Computed values

r2SCAN+rVV10 predicts that the band of the antisymmetric deformation of CH3 bonded to N (mixed with the antisymmetric deformation of CH3 bonded to C; 6 modes per cell) at the reacting site after the step Si-H* + Hf(NEtMe)4 → Si-Hf(NEtMe)3* + HNEtMe on H/Si(100)-(2×1) at 1 ML coverage (one H on each dimerized Si) (supercell cross-section 1.2 nm²) (remark: the product may have lower forms) has a harmonic wavenumber (intensity-weighted mean) of 1474 cm-1 and a harmonic wavenumber with D in place of H of 1057 cm-1.
RPBE at r2SCAN's lattice gives the (F$_{\mathrm{O}}$ + V$_{\mathrm{Si}}$) complex in alpha-quartz SiO$_2$ (charge -1, C1 symmetry, local vibrational mode: the 2nd highest of 2, mainly a stretch of Si-F, in a phonon gap) (remark: its lab check passed, but had no case like this) a harmonic wavenumber of 925 cm-1.
DFT (PBEsol) gives the band of the Hf-O stretch of OH bonded to two Hf (mixed with the skeletal bend at Hf bonded to three Br and three O; one mode per cell) at the reacting site after the step O-H* + HfBr4 → O-HfBr3* + HBr on hydroxylated monoclinic HfO2(-111), with 2.3 terminal OH and 2.3 bridging OH per nm² (1.3 nm² cell) (remark: such values missed their lab check in r2SCAN+rVV10; the product may have lower forms; less sure, as it couples to atoms that were held) a harmonic wavenumber of 424 cm-1.
DFT (PBEsol) predicts that the band of the rock of NH2 bonded to two Si (one mode per cell) at the reacting site before the step N-MoCl4* + NH3 → N-MoCl3(NH2)* + HCl (earlier: MoCl5 binds at N-H and loses Cl as HCl; one surface proton had also moved) on β-Si3N4(0001) with 6.0 NH2 and 6.0 NH per nm² (1.5 nm² cell) (remark: such values missed their lab check in r2SCAN+rVV10; less sure, as it couples to atoms that were held) has a harmonic wavenumber of 778 cm-1.
DFT (PBEsol) predicts that the band of the symmetric Si-H stretch of SiH3 bonded to Ge (one mode per cell) at the reacting site before the step SiH3* → SiH* + H2(g) (at two bonded surface atoms (Ge-SiH3 and Ge-H)) on Ge(110) covered with hydrogen except at the reacting site (supercell cross-section 1.4 nm²) has a harmonic wavenumber of 2124 cm-1.
HSE06 at r2SCAN's lattice predicts that Si$_{\mathrm{i}}$ in 4H-SiC (4H polytype, charge 0, Cs symmetry, local vibrational mode: the 3rd highest of 4 found about its light atoms, mostly of atoms other than the defect's Si, in a phonon gap) (remark: its lab check passed, but had no case like this; further local modes may be missing) has a harmonic wavenumber of 693 cm-1.